DFT results

Within PBE0-D3(BJ)/SMD//B3LYP-D4, aqueous-phase scission of the silicon–nitrogen bond in SiF3-NHCH3 (a molecular model for SiCN) by the HF2⁻ ion (3 further explicit waters, etchant at 1 mol/L, associative path) (remark: this method missed its lab check) is found to have a Gibbs free energy of association of the separated reactants into the reactant complex at 25 °C of 27.1 kJ/mol, a Gibbs free energy of the first intermediate (adduct) relative to the separated reactants at 25 °C of -15.3 kJ/mol, a free energy at 25 °C of the second activated complex (2 hydrogen transfers) relative to the sum of the individual reactant free energies of -7.4 kJ/mol, a G_rel of intermediate 2 (adduct, 25 °C, reference: reactants at infinite separation) of -50.6 kJ/mol, a Gibbs energy of the third activated complex (Si-F bond forming) minus the summed Gibbs energies of the individual reactants at 25 °C of -29.9 kJ/mol and a ΔG(INT3, adduct) vs. separated reactants at 25 °C of -99.5 kJ/mol.

Within r2SCAN-D4/SMD//B3LYP-D4, NH3-promoted aqueous hydrolysis of the Si–H bond in a Si(SiH3)2(OH)-H cluster representing silicon (3 further explicit waters, etchant at 1 mol/L, associative path) (remark: this method missed its lab check) is found to have a Gibbs free energy of association of the separated reactants into the reactant complex at 25 °C of 4.7 kJ/mol, a Gibbs free energy of the first transition state (Si-O bond formation and H transfer) relative to the separated reactants at 25 °C of 41.0 kJ/mol, a Gibbs free energy of the first intermediate (adduct) relative to the separated reactants at 25 °C of 39.7 kJ/mol, a Gibbs energy of the 2nd intermediate with respect to the infinitely separated reactants at 25 °C (bond ruptured, new group attached to the centre) of 45.7 kJ/mol and a Gibbs free energy of the product complex relative to the separated reactants at 25 °C of -63.6 kJ/mol.

low-k OSG hydrolysis in water with NH3 assisting (cluster Si(OH)2F-CH3, Si-C bond broken) (3 further explicit waters, etchant at 1 mol/L, associative path) was studied in LC-ωPBE-D3(BJ)/SMD//B3LYP-D4 (remark: this method missed its lab check), where its Gibbs free energy of association of the separated reactants into the reactant complex at 25 °C equals 13.0 kJ/mol, its Gibbs free energy of the first transition state (Si-O bond formation and H transfer) relative to the separated reactants at 25 °C equals 48.7 kJ/mol, its ΔGIM relative to the sum of the isolated reactants (adduct intermediate, T = 25 °C) equals 33.1 kJ/mol, its Gibbs free energy of TS2 (Si–C bond cleavage with H transfer) relative to the separated reactants at 25 °C equals 157.3 kJ/mol and its Gibbs free energy of the product complex relative to the separated reactants at 25 °C equals -74.6 kJ/mol.

Within ωB97M-V/C-PCM//B3LYP-D4, Si-O bond breaking by H3PO4(aq) in SiO2 modeled as a SiF3-OSi(OH)3 cluster (1 further explicit water, etchant at 1 mol/L, associative path) (remark: this method missed its lab check) is found to have a Gibbs free energy of association of the separated reactants into the reactant complex at 25 °C of 14.2 kJ/mol, a Gibbs free energy of the first intermediate (adduct) relative to the separated reactants at 25 °C of 2.7 kJ/mol, a ΔG of TS2 vs. separated reactants (Si–O formation, 25 °C) of 27.7 kJ/mol, a G_rel of intermediate 2 (adduct, 25 °C, reference: reactants at infinite separation) of 21.1 kJ/mol, a ΔG(INT3, adduct) vs. separated reactants at 25 °C of 38.6 kJ/mol and a Gibbs free energy of the fourth transition state (Si-O bond cleavage) relative to the separated reactants at 25 °C of 47.3 kJ/mol.